Computed values

r2SCAN run on HfZrO4 [Pc] finished: highest zone-center phonon frequency of the computed cell = 759.1 cm-1, mixing energy relative to HfO2 and ZrO2 in the P21/c structure = 0.624 meV atom⁻¹
r2SCAN run on Cu2GeS2Te [Cm] finished: highest zone-center phonon frequency of the computed cell = 374.8 cm-1
PET-OMat-S (machine-learned potential) run on LaCu2Hg2 [Fmmm] finished: highest zone-center phonon frequency of the computed cell = 220.7 cm-1
PET-MAD-S 1.6 (machine-learned potential) run on TlInS [P3m1] finished: highest zone-center phonon frequency of the computed cell = 225.4 cm-1, mixing energy relative to In2S and Tl2S in the P-3m1 structure = -25.50 meV atom⁻¹
PBEsol+D3(BJ) run on Na2BaSrAs2 [P-4m2] finished: highest zone-center phonon frequency of the computed cell = 188.1 cm-1
PET-OMAD-S (machine-learned potential) run on tantalum hemicarbide [P-31m] finished: highest zone-center phonon frequency of the computed cell = 688.4 cm-1
r2SCAN run on InAl7N5AsP2 [Pm] finished: highest zone-center phonon frequency of the computed cell = 725.3 cm-1, mixing energy relative to InAl7N5P3 and InAl7N5As3 in the Pm structure = -4.113 meV atom⁻¹
r²SCAN+D3(BJ) run on MoW2N6 [C222] finished: highest zone-center phonon frequency of the computed cell = 1198 cm-1, mixing energy relative to WN2 and MoN2 in the P6422 structure = 2.905 meV atom⁻¹
MACE-MPA-0 (machine-learned potential) run on Rb3Au2I [Immm] finished: highest zone-center phonon frequency of the computed cell = 92.51 cm-1
r²SCAN+D3(BJ) run on As4SeS3Br4 [Cm] finished: highest zone-center phonon frequency of the computed cell = 358.9 cm-1
MACE-MPA-0 (machine-learned potential) run on ordered NbW0.5Mo0.5 [P4/mmm] finished: highest zone-center phonon frequency of the computed cell = 256.0 cm-1
SevenNet-l3i5 (machine-learned potential) run on Li2MnSnSe4 [I-4], (001)-plane biaxial strain: +1.5% finished: highest zone-center phonon frequency of the computed cell = 309.9 cm-1, elastic strain energy = 1.117 meV atom⁻¹, mean biaxial stress (tension positive) = 0.451 GPa
r2SCAN run on Sr2Sc3InO8 [Cm] finished: highest zone-center phonon frequency of the computed cell = 660.5 cm-1, mixing energy relative to SrSc2O4 and SrIn2O4 in the Cmcm structure = 8.202 meV atom⁻¹
HSE06 run on LuScB4 [Pmmm] (remark: doubtful) finished: highest zone-center phonon frequency of the computed cell = 804.1 cm-1
r2SCAN run on K2IClF2 [I4mm] finished: highest zone-center phonon frequency of the computed cell = 336.9 cm-1
r2SCAN run on Ba2ZnTeO6 [Fm-3m] finished: highest zone-center phonon frequency of the computed cell = 697.7 cm-1
MACE-MPA-0 (machine-learned potential) run on SnTa2O6 [C2/c] finished: highest zone-center phonon frequency of the computed cell = 869.6 cm-1
MACE-MPA-0 (machine-learned potential) run on CdSnSe [P3m1] finished: highest zone-center phonon frequency of the computed cell = 112.7 cm-1
SevenNet-0 (machine-learned potential) run on ZnCd3S4 [Pm-3m] finished: highest zone-center phonon frequency of the computed cell = 227.2 cm-1
r2SCAN run on chalcopyrite In0.5Ga0.5Sb finished: highest zone-center phonon frequency of the computed cell = 212.6 cm-1
r2SCAN run on KCdSbBr3Cl3 [P1] finished: highest zone-center phonon frequency of the computed cell = 226.6 cm-1, mixing energy relative to KCdSbCl6 and KCdSbBr6 in the P312 structure = -0.676 meV atom⁻¹
r2SCAN run on SrPdAs [Cmcm] finished: highest zone-center phonon frequency of the computed cell = 221.7 cm-1
LDA run on CdHg3Te3Se [Cm] finished: highest zone-center phonon frequency of the computed cell = 181.2 cm-1, mixing energy relative to CdHg3Se4 and CdHg3Te4 in the I-42m structure = 5.513 meV atom⁻¹
PET-MAD-S 1.6 (machine-learned potential) run on ordered PtSe0.5S0.5 [Fmmm] finished: highest zone-center phonon frequency of the computed cell = 407.1 cm-1, mixing energy relative to PtS and PtSe in the P42/mmc structure = 26.17 meV atom⁻¹